Within HSE06 on r2SCAN geometries, an In atom (bonded to 5 O; 3.94 Å from the defect) at interstitial H (charge -1; as a hydroxyl; nearest metals In at 2.5 Å, Zn at 2.7 Å, Zn at 2.7 Å, In at 3.6 Å and Ga at 3.6 Å) in low-density a-InGaZnO₄ model with ρ = 4.75 g·cm⁻³ (remark: such values missed their lab check, which had only other elements; a learned potential made the glass; metals trap two of the electrons, and in HSE06 such forms are almost never as stable as charge +1) is found to have a quadrupole coupling constant C_Q of ¹¹⁵In of 102 MHz. Within PBEsol on HSE06 geometries, the Ir_Al defect in alpha-Al₂O₃ (charge -3, spin 1/2, about C1 symmetry, nucleus: Al with 3 O at 1.79 to 1.81 Å, 2.34 Å from the atom with the most spin) (remark: this charge is never the stable one; the sign means little, as η is near 1) is found to have a ²⁷Al quadrupolar coupling constant of 4.79 MHz. Within r2SCAN+rVV10 on rev-vdW-DF2 geometries, an ordered monolayer of the thiol C4H10S (R-SH → RS* + H*, R = butyl, H* on a surface anion) on pristine (101̄0) face of AlN (3.24 molecules per nm², 1 per cell) (remark: this kind of calculation missed its lab check; such changes were mostly too negative) is found to have a ΔΦ (vacuum level shift, no band bending) of -0.90 eV. An O atom (bonded to 1 In and 3 Zn; 3.60 Å from the defect) at an O vacancy (charge 0; the missing O was bonded to 2 In and 1 Zn; nearest metals Zn at 1.6 Å, In at 1.7 Å, In at 1.8 Å, In at 3.3 Å and Zn at 3.6 Å) in amorphous In-Zn-O with In:Zn = 1:2 was studied in LAK on r2SCAN geometries (remark: such values missed their lab check; a learned potential made the glass), where its NQCC C_Q for ¹⁷O equals 2.07 MHz. An In atom (bonded to 5 O; 3.99 Å from the defect) at an O vacancy (charge 0; the missing O was bonded to 2 In and 1 Ga; nearest metals Ga at 1.5 Å, In at 1.8 Å, In at 2.3 Å, Ga at 3.4 Å and Ga at 3.4 Å) in amorphous In-Ga-O with In:Ga = 1:2 was studied in LAK on r2SCAN geometries (remark: such values missed their lab check, which had only other elements; a learned potential made the glass), where its quadrupole coupling constant C_Q of ¹¹⁵In equals 158 MHz. Zn on Si's site near the interface of pseudomorphic Si0.75Ge0.25 on Si(001) (2.0 Å into the Si0.75Ge0.25 from interface 1, at a site bonded to 4 Si) was studied in HISS (remark: one site in one model; the same calculation in HSE06 missed its lab check), where its energy of the 0/-1 transition level relative to the valence-band edge of Si₀.₇₅Ge₀.₂₅ equals 0.08 eV and its energy of the -1/-2 transition level relative to the valence-band edge of Si₀.₇₅Ge₀.₂₅ equals 0.54 eV. the reaction MoO2Br2* → MoO2Br* + Br* on Mo(110) precovered with 14.3 Al per nm² (1.12 nm² cell) was studied in rev-vdW-DF2 (remark: this method missed its lab check on clean surfaces' barriers), where its transition-state energy referenced to the vapor-phase reactant equals -3.56 eV and its TS energy shift, covered minus clean surface, gas-referenced equals 1.62 eV. Ge on Zr's site next to Nb on Zr's site in monoclinic ZrO2 [P21/c] (charge -2, spin 1/2, about C1 symmetry, nucleus: O with 1 Ge at 2.02 Å, 1 Zr at 2.05 Å and 1 Nb at 2.06 Å, 2.06 Å from the atom with the most spin) was studied in r2SCAN on HSE06 geometries (remark: in a test radical the isotropic part was over 25% off the all-electron value), where its ¹⁷O isotropic hyperfine coupling constant equals 0.52 MHz and its ¹⁷O anisotropic HFCC A_aniso (A∥ = A_iso + 2A_aniso) equals -3.34 MHz. The Ta_Hf–Va_O center in HfZrO₄ [Pc, no. 7] (an ordered alloy, in its lowest form at each charge) was studied in DD-r2SCAN (remark: its two charges lie on unlike sites or axes; not checked against measurements), where its (+3/+1) charge transition level above the VBM equals 3.90 eV, its d(E_T − E_V)/dp, +3/+1 level equals -15 meV/GPa and its pressure derivative of the (+3/+1) level depth below the conduction-band minimum equals 29 meV/GPa. MoPt2-type WPt₂ was studied in HSE06 hybrid DFT (remark: not checked against measurements), where its A_FS (sum of spin-up and spin-down) equals 32.6 Å⁻², its average Fermi velocity equals 7.88 ×10⁵ m/s and its density of states at the Fermi level equals 0.458 states/(eV atom). Within LAK on r2SCAN geometries, an O atom (bonded to 3 Ga; 3.24 Å from the defect) at an O vacancy (charge 0; the missing O was bonded to 3 Ga; nearest metals Ga at 1.6 Å, Ga at 1.6 Å, Ga at 2.7 Å, Ga at 3.1 Å and Ga at 3.6 Å) in amorphous Ga2O3 (remark: such values missed their lab check; a learned potential made the glass) is found to have a NQCC C_Q for ¹⁷O of 6.12 MHz. Within B3LYP-D4/C-PCM, the aqueous cleavage of the Ge-Ge bond of Ge(OH)2-Ge on an edge of a ten-atom cage cut from germanium and capped with H, as on a (100) face (a cluster model of germanium) by OH⁻ (3 further explicit waters, etchant at 1 mol/L, associative path) (remark: this method missed its lab check; ωB97M-V's barriers for Ge and SiGe are far above those from measured etch rates) is found to have a ΔG(lower → upper point) at T = 25 °C using the barrier-determining pair from ωB97M-V of 87.7 kJ/mol. The etch step (*N)2(*NH)SiBr + H2O(g) → (*N)2(*NH)Si(OH) + HBr(g) (H2O replacing Br) on β-Si₃N₄(0001) (NH₂: 6.0 nm⁻², NH: 6.0 nm⁻²) (1.50 nm² cell) was studied in HSE06-D3(BJ)//r2SCAN+rVV10 (remark: not checked against measurements), where its ΔE_ads prior to reaction (< 0 when bound) equals -0.48 eV, its E_rxn (non-interacting products minus non-interacting reactants) equals 0.19 eV, its reaction energy E_rxn (separated reactants to separated products, best of the sites sampled) equals -0.18 eV and its adsorbed product complex energy with respect to the isolated reactants equals -0.30 eV. Within LAK on r2SCAN geometries, a Zn atom (neighbours O at 1.93, 2.00 and 2.01 Å; H at 1.82 Å; nearest metal Ga at 2.92 Å; 1.56 Å from the defect) at an O vacancy holding one H (charge 0; as H on metal; the missing O was bonded to 2 Ga and 1 Zn; nearest metals Zn at 1.6 Å, Ga at 2.0 Å, Ga at 2.6 Å, Ga at 3.2 Å and Zn at 3.2 Å) in amorphous Ga-Zn oxide (Ga:Zn = 1:2) (remark: not checked against measurements; a learned potential made the glass; it may ionize in a larger cell; the isotropic part lacks core polarization; this form is never the stable one in HSE06) is found to have a ⁶⁷Zn isotropic hf coupling of 20.3 MHz, a ⁶⁷Zn hyperfine tensor eigenvalue closest to zero of 19.4 MHz, a ⁶⁷Zn hyperfine coupling A_yy (intermediate-magnitude principal value) of 19.7 MHz and a largest-magnitude principal value of the ⁶⁷Zn hyperfine tensor of 21.6 MHz. Within PBE0-D3(BJ)/SMD//B3LYP-D4, the cleavage of the Ge–Si bond by aqueous OH⁻ in the Ge(SiH₃)(OH)₂-SiH₃ cluster model of SiGe (6 further explicit waters, etchant at 1 mol/L, associative path) (remark: this method missed its lab check; ωB97M-V's barriers for Ge and SiGe are far above those from measured etch rates) is found to have a largest free energy barrier at 25 °C measured from the reactants or any preceding minimum of 75.5 kJ/mol and a decadic logarithm of the Eyring–Polanyi rate per bond in s⁻¹ at 25 °C with etchant at 1 mol dm⁻³ of -0.4. The etch step (*Ge)SiH(OH)2 → *GeH + Si(OH)2(g) (Si(OH)2 leaving) on Ge(111), with one H on each top Ge atom (1.25 nm² cell) was studied in RPBE//r2SCAN+rVV10 (remark: not checked against measurements), where its ΔE (adsorbed products, before desorption) equals 1.31 eV.